Calculated properties

## bare anatase TiO2(101), N atom (bonded to 2 C and Si) of intact adsorbed SiH(NMe2)3, coverage 0.86 per nm²
r2SCAN ΔSCF on r2SCAN+rVV10 geometries results
remark: not checked against measurements; at best metastable, as a reacted form is lower
N 1s CLS (ref.: N bonded to 2 C and Si in SiH(NMe2)3 gas): 0.61 eV
initial-state contribution to the N 1s core-level shift relative to N bonded to 2 C and Si in gas-phase SiH(NMe2)3: 1.62 eV
core-hole screening contribution to the nitrogen 1s shift relative to N bonded to 2 C and Si in gaseous SiH(NMe2)3: -1.01 eV

## cubic GaAs (gallium(III) arsenide) in F-43m, no. 216, C substituting for Ga at the Ga core of an intrinsic (vacancy-type) Frank partial, Burgers vector 1/3⟨111⟩, line along ⟨110⟩, fault plane (111), lowest core structure found, one defect per 16.0 Å of line
DFT (r2SCAN) results
remark: this method missed its lab check in Si
Eb to the dislocation (q = 0, Eb > 0 attractive): 1.86 eV

## Ti2AlN in P63/mmc, In migration by the vacancy mechanism, on Al's site, paired with a vacancy of Al
RPBE on r2SCAN geometries results
remark: not checked against measurements
vacancy–solute binding energy, positive for attraction: 0.15 eV

## clean AlN(10-10) surface, C atom (in C2H5; bonded to 2 H and C, and to Al of the surface) of reacted AlEt3 (split into C4H10Al (on Al and N) and C2H5 (on Al)), coverage 1.08 per nm²
r2SCAN ΔSCF on r2SCAN+rVV10 geometries results
remark: not checked against measurements; other products may be lower
ΔEB(C 1s) with C bonded to 2 H, C and Al in gas-phase AlEt3 as zero: -1.12 eV
C 1s initial-state shift vs. C bonded to 2 H, C and Al in gas-phase AlEt3: 0.18 eV
final-state relaxation contribution to the C 1s XPS shift relative to C bonded to 2 H, C and Al in the gas-phase AlEt3 molecule: -1.30 eV

## reaction MoO2(acac)2* → MoO2(CH3C(O)CHC(CH2)O)(acac)* + H* on Mo(321) precovered with 9.0 NH per nm², 1.67 nm² cell, acac: acetylacetonate
RPBE//rev-vdW-DF2 results
remark: the layer rearranges into a higher form than its reference, and a lower one may exist; the search may have missed a lower arrangement of the layer
activation barrier relative to the adsorbed reactant: 0.49 eV
ETS relative to the gas-phase reactant: -0.21 eV

## gaseous Mg(CF3)2, name: bis(trifluoromethyl)magnesium
binary-encounter-Bethe (BEB) theory on G0W0 levels//ωB97X-D3(BJ) results
remark: not checked against measurements
total cross section for ionization by electron impact at 12 eV: 0.0718 Å²
total cross section for ionization by electron impact at 15 eV: 0.467 Å²
total cross section for ionization by electron impact at 20 eV: 2.15 Å²
total cross section for ionization by electron impact at 30 eV: 5.96 Å²
total cross section for ionization by electron impact at 50 eV: 10.1 Å²
total cross section for ionization by electron impact at 70 eV: 11.8 Å²

## gas-phase ligand exchange Ti(N(CH3)2)2Cl2 + Zn(C2H5)2 → Ti(N(CH3)2)2(C2H5)Cl + Zn(C2H5)Cl
r2SCAN-D4//ωB97X-D3(BJ) results
remark: not checked against measurements
enthalpy of reaction at 298 K: 32.4 kJ mol⁻¹

## gaseous SnMeI2, name: diiodo(methyl)tin
binary-encounter-Bethe (BEB) theory on Hartree-Fock orbitals with an ωB97M-V threshold results
remark: this method missed its lab check
peak electron-impact total ionization cross section (TICS): 17.4 Å²

## gas-phase dissociation Pt(OH)(hfac) → Pt(hfac) + OH, hfac: hexafluoroacetylacetonato
ωB97M-V//ωB97X-D3(BJ) results
remark: not checked against measurements
energy required to break the bond at T = 0 K: 3.38 eV

## clean NiSi(010) surface (indexed in Pnma with b as the shortest axis), C atom (in C6H7; bonded to H and 2 C, and to Si of the surface) of reacted Pt(MeCp)Me3 (split into C2H6Pt (on Ni and Si), C6H7 (on Ni and Si) and CH3 (on Si)), coverage 0.89 per nm²
PBEsol ΔSCF on r2SCAN+rVV10 geometries results
remark: not checked against measurements; the thin slab distorts; the surface is metastable, as it has a lower form; other products may be lower
core-level C 1s binding-energy shift (relative to C bonded to H, 2 C and Pt in gaseous Pt(MeCp)Me3, a mean over 2 such atoms, after adding the adsorbate-free surface's work function): -1.27 eV

## additional iridium atom in an amorphous Si-rich SiN:H matrix with 13 atomic percent hydrogen, charge 0, mean over cells' lowest sites
DFT (r2SCAN) results
remark: not checked against measurements; the glass is a bond-switching model; an electronic state is unsure
solution energy relative to bulk Ir: 0.25 eV
E_sol vs. isolated Ir atom: -6.85 eV

## alpha-aluminium oxide in R-3c, no. 167, Os substitutional on Al (Os_Al), charge +1, spin 1, about C1 symmetry, nucleus: O with 3 Al at 1.87 to 2.04 Å and 1 Os at 1.94 Å, 1.94 Å from the atom with the most spin
r2SCAN on HSE06 geometries results
remark: not fully relaxed; in a test radical the isotropic part was over 25% off the all-electron value
¹⁷O isotropic hyperfine coupling constant: -9.53 MHz
anisotropic ¹⁷O hyperfine coupling constant b (A∥ = a + 2b): 5.42 MHz

## amorphous SiO2 with 4.1 OH per nm², reaction (O)2SiHCl* + H2O → (O)2SiH(OH)* + HCl (co-reactant's ligand exchange; following O-H* + SiHCl3 → O-SiHCl2* + HCl and then O-H* + O-SiHCl2* → (O)2SiHCl* + HCl; the grafted Si is bonded to two O of the surface), 1.45 nm² cell
transition-state theory on HSE06-D3(BJ)//r2SCAN+rVV10 results
remark: r2SCAN+rVV10 missed its lab check on barriers; one patch of a glass that a learned potential made; the saddle may be that of another motion
log10 reaction rate (s⁻¹ per free site, from the gas, 1 Torr, 100 °C): -4.3
log10 reaction rate (s⁻¹ per free site, from the gas, 1 Torr, 200 °C): -3.2
log10 reaction rate (s⁻¹ per free site, from the gas, 1 Torr, 300 °C): -2.5
log10 reaction rate (s⁻¹ per free site, from the gas, 1 Torr, 400 °C): -2.0
log10(k/s⁻¹) from the adsorbed state at 100 °C: -1.0
log10(k/s⁻¹) from the adsorbed state at 200 °C: 1.4

## reaction Al(EtCp)I* → Al(EtCp)* + I* on Al-terminated Ni2Al3(10-11)
rev-vdW-DF2 results
length of the breaking Al-I bond in the transition state: 3.05 Å
absolute value of the transition-state imaginary frequency, frozen slab: 7 cm⁻¹
net adsorbate charge at the transition state from Bader analysis: -1.79 e
change in forward activation energy on including zero-point energy: 0.00 eV

## hexagonal SiC (carborundum) in P63mc, no. 186, substitutional Al on the Si site at the C core of the basal 90° Shockley partial dislocation, 4H polytype, Burgers vector 1/3⟨1-100⟩, line along ⟨11-20⟩, glide plane (0001), core structure: glide set, with the single-period reconstruction, one defect per 12.3 Å of line
dielectric-dependent r2SCAN hybrid on r2SCAN geometries results
remark: the same calculation in r2SCAN missed its lab check in Si
Eb to the dislocation (q = -1, Eb > 0 attractive): 0.50 eV

## cubic Pd (palladium) in Fm-3m, no. 225, in shear on (111) along [-1-12], other stresses relaxed
DFT (r2SCAN) results
remark: a lower, probably false magnetic state was set aside
bond length d of the most stretched Pd–Pd pair at a shear strain of 0%: 2.765 Å
bond length d of the most stretched Pd–Pd pair at a shear strain of 1.4%: 2.773 Å
bond length d of the most stretched Pd–Pd pair at a shear strain of 3.5%: 2.788 Å
bond length d of the most stretched Pd–Pd pair at a shear strain of 7%: 2.818 Å

## bare Ti(0001), ordered monolayer of the phosphonic acid C12H27O3P (R-PO(OH)2 → RPO3H* + ½ H2, R = dodecyl), 3.85 molecules per nm², 2 per cell
optB88-vdW on rev-vdW-DF2 geometries results
remark: not checked against measurements; r2SCAN+rVV10's magnetism here may be an artefact; noisy by about 0.05 eV
bare-surface work function Φ0: 4.58 eV

## AlN (000-1) surface, H-covered, neutral Y atom on Al's site, H on three top atoms in four, 1.00 nm² cell
r2SCAN+rVV10 results
remark: includes a rearrangement of the surface; charges from the smooth valence density
Bader charge of the Y atom (in the fourth atomic layer): 1.97 e

## gas-phase formation of CoHCl and SiH3SiH2Cl from CoCl2 and Si2H6 via ligand exchange
ωB97X-D3(BJ) results
S(TS) − ΣS(separated reactants) at 298 K and 1 bar, quartet path: -149.6 J/(mol K)
ΔZPE‡ (quartet path, from separated reactants): 4.8 kJ mol⁻¹

## bixbyite scandium(III) oxide, vacancy-mediated Ge diffusion on the Sc sublattice, path: the lowest for long-range travel, charge -2
DFT (r2SCAN) results
remark: a rival form or path lies close; not checked against measurements
lowest principal value of the elastic dipole difference, saddle point minus orientation-averaged ground state (positive = expansive): -11.7 eV
intermediate principal component of the activation elastic dipole, saddle point minus orientation-averaged ground state (positive if it expands the crystal): -3.4 eV
largest eigenvalue of ΔPij = Pij(saddle) − ⟨Pij(ground state)⟩ averaged over orientations (positive for lattice expansion): 6.9 eV

## hexagonal TaSi2 (tantalum disilicide) in P6222, no. 180, Be diffusion via vacancies, on Si's site, paired with a vacancy of Si, rich limits set by the pure elements or spontaneous vacancies, ignoring other compounds
PBEsol on r2SCAN geometries results
remark: the same calculation in r2SCAN missed its lab check; diffusion in real samples may be far faster
Ta-rich activation energy for diffusion via equilibrium vacancies: 2.43 eV
Si-rich activation energy for diffusion via equilibrium vacancies: 3.30 eV

## gas-phase dissociative electron attachment e⁻ + ScH(OiPr)2 → ScH(OiPr) + OiPr⁻
PBE0-D3(BJ)//ωB97X-D3(BJ) results
remark: not checked against measurements
minimum energy thermochemically required for the reaction at 0 K: 3.30 eV

## YAG (yttrium aluminum garnet), Fe substitutional on Y (Fe_Y)
hybrid DFT (HSE06) results
remark: the carriers may be the host's own; a charge may not be stable; this method missed its lab check
maximum stable charge state: 2 e

## free-standing rutile (P42/mnm) GeO2(100) slab with 6 cation layers, 2×2 cell, with 5 H2O taken up on each face per 51 Å² cell
PBEsol on r2SCAN+rVV10 geometries results
remark: not checked against measurements
ΔE vs. bulk rutile (P42/mnm) + free H2O at 0 K: -139.5 meV per cation

## MgO in Fm-3m, Pb on Mg's site, charge +2
DFT-PBEsol results
isotropic on-site force constant of Pb: 27.3 eV/Å²

## gaseous CH2Cl, name: chloromethyl radical
binary-encounter-Bethe (BEB) theory on G0W0 levels//ωB97X-D3(BJ) results
remark: not checked against measurements
ionization rate constant Kiz for Maxwellian electrons at Te = 2 eV: 1.7e-16 m³/s
ionization rate constant Kiz for Maxwellian electrons at Te = 3 eV: 1.3e-15 m³/s
ionization rate constant Kiz for Maxwellian electrons at Te = 5 eV: 8.5e-15 m³/s
ionization rate constant Kiz for Maxwellian electrons at Te = 10 eV: 4.4e-14 m³/s

## initially bare hexagonal La2O3(0001), after adsorbing 11.6 HF per nm², reaction HF(g) → HF(surface, split or whole), 1.20 nm² cell
RPBE//r2SCAN+rVV10 results
remark: not checked against measurements; a rebuilt layer, which a real surface needn't reach
average reaction energy from zero to this coverage: -1.71 eV
interval-averaged reaction energy (coverage from 7.5/nm² to the current coverage): -1.13 eV

## the reaction H2* → 2 H* on Al-terminated γ-TiAl(110) precovered with 4.4 N(CH3)2 per nm², 1.37 nm² cell
harmonic transition-state theory on r2SCAN+rVV10//rev-vdW-DF2 results
remark: the same calculation in rev-vdW-DF2 missed its lab check on clean surfaces' barriers; the saddle is mainly another motion than the bond's breaking; the slab's lower magnetic state isn't used
decadic logarithm of the forward rate coefficient in s⁻¹ at 200 °C: 4.4
decadic logarithm of the forward rate coefficient in s⁻¹ at 300 °C: 5.4
decadic logarithm of the forward rate coefficient in s⁻¹ at 400 °C: 6.2
log10 of the backward rate constant in site⁻¹ s⁻¹ at 300 °C and unit coverages: -6.5
base-10 logarithm of the reaction probability per incident gas molecule at 300 °C, if not blocked by the layer: -6.0

## intermediate in the aqueous cleavage of the Si-O bond of Si(CH=CH2)(CH3)2-OSiH3 (a cluster model of a silylated oxide or low-k film) by OH⁻, 3 further explicit waters, etchant at 1 mol/L, associative path; at this point: adduct
B3LYP-D4/C-PCM results
length of the Si–O bond to the leaving group: 1.960 Å

## clean Ta(110) single-crystal surface, ordered monolayer of the amine C4H11N (R-NH2 → RNH2*, R = butyl), 3.72 molecules per nm², 2 per cell
rev-vdW-DF2 results
remark: this kind of calculation missed its lab check
d_SAM (top uncoated-surface atom to top adsorbate atom, excl. H): 5.6 Å

## Al(N(CH3)2)2(dmap) adsorbed on Al-terminated NiAl(100), dmap: 1-dimethylamino-2-propoxide
rev-vdW-DF2 results
remark: this method missed its lab check on binding energies
adsorption free energy in the harmonic approximation at 200 °C and 10 Pa: -1.66 eV
adsorption free energy in the harmonic approximation at 300 °C and 10 Pa: -1.32 eV
adsorption free energy in the harmonic approximation at 400 °C and 10 Pa: -0.99 eV

## F⁻ attack on B(OH)2–OSi(OH)3 with B–O bond rupture in water (molecular model of borosilicate glass), 2 further explicit waters, etchant at 1 mol/L, associative path
r2SCAN-D4/SMD//B3LYP-D4 results
remark: this method missed its lab check
largest free energy barrier at 25 °C measured from the reactants or any preceding minimum: 68.1 kJ mol⁻¹
log₁₀(k_TST/s⁻¹) per bond (25 °C, [etchant] = 1 M): 0.9